Within r²SCAN, cubic Ni₁₃Si₃ (Im-3m, No. 229) is found to have a density of 8.42 g/cm³, an energy above competing phases of 29 meV/atom, a cohesive energy of 4.95 eV/atom and a states at Fermi level of 0.84 per eV per atom.
monoclinic Lu₂Sc₃O₇ (C2/m, No. 12) was studied in GGA-PBEsol, where its density equals 7.28 g/cm³, its energy above competing phases equals 15 meV/atom and its states at Fermi level equals 0.10 per eV per atom.
Within r²SCAN, monoclinic Co₂SbTe₂Se (P2₁/c, No. 14) is found to have a net moment of 0.17 μB/atom.
A (011) slab of orthorhombic Mn₃SnBi (Pnma, No. 62) was studied in r²SCAN (remark: on (011), next to Mn), where its energy of CO2's fragments side by side in r2SCAN equals -0.89 eV.
Within r2SCAN+rVV10, tetragonal AgHgCdInSe₄ (I-4, No. 82) is found to have a bulk modulus of 54 GPa.
monoclinic LiAg₃O₄ (P2₁/c, No. 14) was studied in r²SCAN, where its density equals 6.60 g/cm³, its energy above competing phases equals 15 meV/atom and its cohesive energy equals 3.21 eV/atom.
N-Nb₂O₅ was studied in rev-vdW-DF2, where its energy of formation equals -2.79 eV/atom. When Nb2O5 (phase not stated) is measured, the formation enthalpy is -463.2 kcal/mol (298 K).
monoclinic OsSi₂P₄ (P2₁, No. 4) was studied in DD-r2SCANH with spin-orbit coupling, where its excess of the least direct gap over the band gap by DD-r2SCANH equals 0.15 eV.
Within HSE, Pb8PtO8 (P-4m2) is found to have a theoretical band gap of 1.28 eV.
The (001) surface of Sc2SnTe (P4/nmm) was studied in r²SCAN, where its work function equals 3.61 eV.
tetragonal PbMoO₄ (I4₁/amd, No. 141) was studied in r2SCAN0, where its net moment equals 0.00 μB/atom.
rhombohedral B₇AsP₆ (R3m, No. 160) was studied in r²SCAN, where its bulk modulus equals 165 GPa.